Computed values

Within binary-encounter-Bethe (BEB) theory on Hartree-Fock orbitals with an ωB97M-V threshold, gaseous SiF2(NH2) (name: amidodifluorosilicon) (remark: not checked against measurements) is found to have a peak electron-impact TICS of 6.65 Å² and an electron ionization (EI) cross-section peak energy of 96 eV.

Within r2SCAN ΔSCF on r2SCAN+rVV10 geometries, a C atom (bonded to 2 H, C and S) of intact adsorbed BuSH on clean (110) surface of NiAl (surface coverage 1.08 nm⁻²) (remark: its lab check passed, but had no case like this) is found to have a binding energy of the C 1s photoemission line (zero at the Fermi level, calibrated using one measured line) of 285.24 eV.

Within RPBE on rescaled r2SCAN cells, amorphous Ru37Ta37N26 (a-Ru37Ta37N26) (ISPIN = 1) (remark: not checked against measurements; a learned potential made the glass) is found to have a mass per unit volume of 12.83 g/cm^3.

Within LDA on r2SCAN+rVV10 geometries, a freestanding HfO2 membrane with (-111) faces and 6 cation layers, derived from the monoclinic P21/c polymorph (2 substitutional Sm (surface-layer Hf site) and 1 V_O per 44 Å² supercell, clean slab) (remark: not checked against measurements) is found to have a solution energy (taking up bixbyite Sm2O3 and giving off monoclinic HfO2) of -0.560 eV per Sm and a dopant-induced shift in the vacuum-level step ΔE_vac (dopant side minus far side) of -1.27 eV.

hydrogen abstraction from Ru(CH3CH(CH2)CH3)Cl(CO)3* by the Al-terminated RuAl(100) surface to form Ru(CH3C(CH2)CH3)Cl(CO)3* and H* was studied in optB88-vdW//rev-vdW-DF2 (remark: the same calculation in rev-vdW-DF2 missed its lab check; the barrier may be too low, as DFT didn't follow the whole path; a much lower path may exist; no saddle was found on the path), where its E_max(proposed path) − E(adsorbed reactant) equals 1.26 eV.

Within scalar-relativistic r2SCAN, a neutral Ta atom interacting with a neutral Tl atom in vacuum (lowest state found, impact parameter b = 0, vs. Ecm) (remark: not checked against measurements) is found to have a minimum internuclear distance at a collision energy of 300 eV of 1.022 Å, a minimum internuclear distance at a collision energy of 1000 eV of 0.779 Å and a minimum internuclear distance at a collision energy of 3000 eV of 0.588 Å.

An ordered monolayer of the carboxylic acid C11H5F17O2 (R-COOH → RCOO* + H*, R = 1H,1H,2H,2H-perfluorodecyl, H* on a surface anion) on bare m-HfO2(-111) surface (coverage 3.44 molecules nm⁻², 3 per surface cell) was studied in optB88-vdW on rev-vdW-DF2 geometries (remark: not checked against measurements), where its monolayer formation energy per molecule from the uncoated substrate and the vapor (negative values favorable) equals -3.54 eV.

The reaction In* + 3 F* + 3 CH3OH(g) → In vacancy + In(OCH3)3(g) + 3 HF(g) at a top In atom (originally bonded to 3 O and 3 F) on fluorinated In2O3(111) surface of the bixbyite phase at a F coverage of 3.4 nm⁻² (1.78 nm² supercell) was studied in r2SCAN+rVV10 (remark: this method missed its lab check on which materials etch), where its total reaction energy per atom removed equals 7.71 eV.

Within r2SCAN+rVV10, Mg/O co-substituted wurtzite GaN (4.17% of cation sites Mg, 4.17% of anion sites O) (cell and ions relaxed to zero stress, single Ga46Mg2N46O2 SQS cell) is found to have a density (ρ) of 5.990 g/cm^3, an effective frequency of polar phonons polarised perpendicular to c of 550 cm-1 and an effective polar phonon frequency for E ∥ c of 521 cm-1.

Within hybrid DFT (HSE06), cation–anion co-doped tetragonal Hf0.5Zr0.5O2 (P42/nmc) with Nb on 12.5% of cation sites and N on 6.25% of anion sites (cell and ions relaxed to zero stress, single Hf14Zr14Nb4O60N4 SQS cell) (remark: not checked against measurements; the tetragonal cell is distorted, and is tetragonal only on average) is found to have an average ion-clamped dielectric constant ε∞ of 4.88.

A Ga atom (bonded to 5 O; 3.82 Å from the defect) at interstitial H (charge -1; as H on metal; nearest metals Zn at 1.7 Å, In at 2.1 Å, Zn at 2.9 Å, Ga at 3.0 Å and In at 3.2 Å) in amorphous-phase InGaZnO4 was studied in DFT (r2SCAN) (remark: not checked against measurements; a learned potential made the glass; usually not the lowest form at this charge; includes a lasting rearrangement of the glass; without the cell's charged background, about 0.2 eV higher per unit of positive charge; with the core hole its sign may differ), where its initial-state Ga 1s core-level binding energy shift relative to the Ga average in the defect-free film equals 0.39 eV and its ΔEB(Ga 1s, initial state) with respect to the same site in the defect-free cell equals -0.02 eV.

Within DFT (r2SCAN), an extra W atom in amorphous TiSi (relaxed from the largest voids, mean over sites) (remark: this method missed its lab check; a learned potential made the glass; single hops understate the barrier to diffusion) is found to have a lowest single-hop migration barrier of 1.71 eV and an E_sol(TS) of the lowest-barrier hop, ref. bulk W of 2.11 eV.

Within scalar-relativistic LDA, a neutral As atom interacting with a neutral Pd atom in vacuum (lowest state found, classical two-body scattering using the repulsive portion of V(R), COM collision energy) (remark: not checked against measurements) is found to have a momentum-transport cross section for collisions at 100 eV of 4.35 Å², a momentum-transport cross section for collisions at 300 eV of 2.86 Å², a momentum-transport cross section for collisions at 1000 eV of 1.57 Å² and a momentum-transport cross section for collisions at 3000 eV of 0.830 Å².

Within scalar-relativistic r2SCAN, a neutral Ca atom interacting with a neutral Cs atom in vacuum (putative electronic ground state) is found to have an energy of the next electron configuration found above the lowest at 0.3 Å separation of 0.97 eV, an energy of the next electron configuration found above the lowest at 0.6 Å separation of 0.58 eV, an energy of the next electron configuration found above the lowest at 0.9 Å separation of 0.54 eV, an energy of the next electron configuration found above the lowest at 1 Å separation of 0.38 eV, an energy of the next electron configuration found above the lowest at 1.1 Å separation of 0.86 eV and an energy of the next electron configuration found above the lowest at 1.2 Å separation of 0.05 eV.

Within DFT-PBEsol, Sr- and Mo-codoped o-ZrO2 (Pca2₁), Sr at 6.25% and Mo at 6.25% of the cation sublattice (no applied stress, random alloy modelled by one Zr28Sr2Mo2O64 SQS, single-domain, axis convention: 1 the longest axis, 3 parallel to P on the fluorite-referenced branch) (remark: not checked against measurements; uncertain, as one strain is very soft) is found to have a piezoelectric strain coefficient d31 of -6.8 pm/V, a piezoelectric strain coefficient d32 of -3.1 pm/V, a piezoelectric strain coefficient d15 of -4.7 pm/V and a piezoelectric strain coefficient d24 of 12.9 pm/V.

Within r2SCAN with HSE06 band edges + a hydrogenic model with r2SCAN's band mass, bromine replacing oxygen (BrO) in rutile GeO2 (remark: the host's gap may be too narrow; this method missed its lab check) is found to have a donor level (+1/0) above Ev of 3.73 eV and a donor level (+1/0) below Ec of 0.02 eV.

an interstitial O2 molecule in amorphous Ga-Zn oxide (Ga:Zn = 5:1) (at a site beside a void where it rests at charge 0 as a triplet O2 molecule, with O bonded to Zn at 2.46 Å, and O bonded to no metal) was studied in HISS (remark: a learned potential made the glass; not checked against measurements, and a related check on crystals missed; one site in one model), where its transition level (0/-2) below Ec equals 1.47 eV, its acceptor level (0/-1) below Ec equals 1.48 eV and its double acceptor level (-1/-2) below Ec equals 1.46 eV.

Randomly placed V vacancies in Al3V in I4/mmm (D022 structure, 6.2 per 100 lattice sites, or 25% of the V sites) was studied in r2SCAN on PBEsol geometries, where its approximate Al share of the projected DOS at the Fermi level equals 20 % and its approximate V share of the projected DOS at the Fermi level equals 80 %.

a vacancy on an O site in an Ru(0001)/a-SiO2/Ru(0001) stack enriched by 1.1 O atoms per square nanometre (in a-SiO2, 8.3 Å from the outermost atomic plane of the electrode at interface 1, coordinated by 2 Si, 10.5×10¹³ cm⁻²) was studied in DFT (r2SCAN) (remark: one site in one model; not checked against measurements), where its E_f at the electrode's EF (O2 molecule reference) equals 5.60 eV, its E_scav(O), this site → interstitial in the electrode interior (negative = exothermic) equals 6.55 eV and its E(O moved to nearer interface) − E(O at this site) equals 2.40 eV.

The reaction SiH4(g) + H* → SiH3* + H2(g) (exchange with a surface group; the molecule's Si atom gives one of its own H atoms to the leaving group, and takes the surface's) at a surface C atom on H-covered 4H-SiC(000-1) (0.98 nm² cell) was studied in r2SCAN+rVV10 (remark: its k-points omit Γ, so the gap may be too wide), where its E_HOMO (slab, vs. vacuum, before reaction) equals -4.18 eV, its E_LUMO − E_vac of the slab before reaction equals -0.94 eV, its highest occupied level of the slab relative to the vacuum level after the reaction and removal of any gaseous product equals -4.56 eV and its position of the reacted slab's lowest empty electronic state relative to E_vac after release of any product gas equals -1.32 eV.

One N2 molecule in a-BN (sp²) (bottleneck of the migration path in one cell (ring of 9 B, 9 N), centred 2.13 Å from the nearest unperturbed host atom, with a shortest contact of 2.48 Å between N and N) was studied in transition-state theory on r2SCAN+rVV10 (remark: not checked against measurements; the glass is a bond-switching model; for the intact gas, which may also react with the glass; uncertain by an order of magnitude or more; a real film may be far more permeable), where its base-10 logarithm of the gas permeability of that cell in mol/(m·s·Pa) at 25 °C in the dilute limit equals -35.8, its base-10 logarithm of the gas permeability of that cell in mol/(m·s·Pa) at 200 °C in the dilute limit equals -28.1 and its base-10 logarithm of the gas permeability of that cell in mol/(m·s·Pa) at 400 °C in the dilute limit equals -24.2.

An O atom (bonded to 3 Ga; 2.71 Å from the defect) at an O vacancy holding two H (charge +2; as one H on metal and a hydroxyl; the missing O was bonded to 2 Ga and 1 Zn; nearest metals Ga at 1.9 Å, Ga at 2.0 Å, Zn at 2.9 Å, Ga at 3.3 Å and Ga at 3.3 Å) in a-InGaZnO (In:Ga:Zn = 1:3:2) was studied in LAK on r2SCAN geometries (remark: such values missed their lab check; a learned potential made the glass), where its electric quadrupole coupling constant C_Q of the O-17 nucleus equals 5.75 MHz.

Sr2N in R-3m was studied in r2SCAN + Boltzmann transport with electron-phonon scattering (remark: this method missed its lab check on Hall coefficients for a constant mean free path; without dispersion, so weakly bound layers or chains may lie too far apart; so anisotropic that a polycrystal's value can lie far from the mean), where its weak-field ordinary Hall coefficient at 295 K with the magnetic field along the a axis equals -8.27 ×10⁻¹⁰ m³/C, its low-field ordinary Hall coeff. (295 K, B ∥ c, n-type negative) equals -5.74 ×10⁻¹⁰ m³/C, its orientation-averaged normal Hall coefficient at 295 K (low field, negative for n-type conduction) equals -7.42 ×10⁻¹⁰ m³/C and its 295 K Hall mobility calculated from directional means (phonon scattering only) equals 90 cm2/V·s.

charge-compensated Sr-doped tetragonal Hf0.5Zr0.5O2 (P42/nmc) with Sr on 6.25% of cation sites and vacancies on 3.12% of O sites (cell and ions relaxed to zero stress, single Hf15Zr15Sr2O62 SQS cell) was studied in HSE06 on r2SCAN+rVV10 geometries (remark: the same calculation in r2SCAN+rVV10 missed its lab check; the tetragonal cell is distorted, and is tetragonal only on average), where its ΔE relative to the polar Pca2_1 phase equals -22.3 meV per formula unit.